Computed values

formula; system; method; remark; result
Si(111) whose top-layer Si atoms each carry one H; etch step (*Si)SiHF2 + HF(g) + H2O(g) → *SiH + H2O(g) + SiHF3(g) (HF breaking the last Si-Si back bond, with H2O as the proton's relay), 1.15 nm² cell; transition-state theory on ωB97M-V//r2SCAN+rVV10 with a CCSD(T) cluster correction; r2SCAN+rVV10 missed its lab check on barriers; "base-10 logarithm of the forward rate constant in s⁻¹ at 25 °C, with the adsorbed state as the initial state -11.0; base-10 logarithm of the forward rate constant in s⁻¹ at 250 °C, with the adsorbed state as the initial state -1.7; base-10 logarithm of the forward rate constant in s⁻¹ at 600 °C, with the adsorbed state as the initial state 3.2"
amorphous SiO2 with a surface OH concentration of 4.1 × 10¹⁴ cm⁻²; etch step (*O)3SiF + H2O(g) + H2O(g) → (*O)2SiF(OH) + *OH + H2O(g) (H2O breaking the Si-O back bond, with a second H2O as the proton's relay), at the Si that starts bonded to F at 1.58, O at 1.60, O at 1.61 and O at 1.63 Å, whose 1.61 Å bond breaks, 1.45 nm² cell; transition-state theory on HSE06-D3(BJ)//r2SCAN+rVV10 with a ωB97M-V cluster correction; "r2SCAN+rVV10 missed its lab check on barriers; a higher saddle may lie on the way; one patch of a glass that a learned potential made; one site of one small amorphous model; other bonds change too; the reference surface relaxed to a lower form; the surface is metastable, as it has a lower form"; "log10 of the forward rate constant (s⁻¹) at 25 °C, starting from the adsorbed reactant -5.2; log10 of the forward rate constant (s⁻¹) at 250 °C, starting from the adsorbed reactant 1.1; log10 of the forward rate constant (s⁻¹) at 600 °C, starting from the adsorbed reactant 4.3"
otherwise H-covered Si(001)-2×1, with its top two layers of Ge; "reaction Cl* + H* → HCl(g) (recombinative desorption; both atoms leave one Ge atom) with both atoms from the first of two neighbouring top atoms that aren't dimerised (GeH-Cl and GeH-H), 2.36 nm² cell"; transition-state theory on rev-vdW-DF2//r2SCAN+rVV10; r2SCAN+rVV10 missed its lab check on barriers; "log k (base 10, s⁻¹), 400 °C 2.4; log k (base 10, s⁻¹), 600 °C 5.0; log k (base 10, s⁻¹), 800 °C 6.7; log k (base 10, s⁻¹), 1000 °C 7.8"